{"formula": "Ga2Te5", "sg": "Cmc2_1", "case": "temperature: 300", "xc": "r2SCAN+rVV10", "c-axis lattice thermal conductivity at room temperature from the Boltzmann transport equation with r2SCAN [W m⁻¹ K⁻¹]": 0.70}
{"formula": "CaPt3O6", "sg": "Cmmm", "case": "temperature: 300, grain: 1000", "xc": "r²SCAN", "c-axis lattice thermal conductivity at room temperature from the Boltzmann transport equation with r2SCAN [W m⁻¹ K⁻¹]": 50.32}
{"formula": "BeSiAs2", "sg": "P-4m2", "case": "temperature: 300", "xc": "r²SCAN", "c-axis lattice thermal conductivity at room temperature from the Boltzmann transport equation with r2SCAN [W m⁻¹ K⁻¹]": 125.36}
{"formula": "Cs6Rb2HfSnO8", "sg": "P2_1", "case": "temperature: 300", "xc": "r²SCAN", "c-axis lattice thermal conductivity at room temperature from the Boltzmann transport equation with r2SCAN [W m⁻¹ K⁻¹]": 0.57}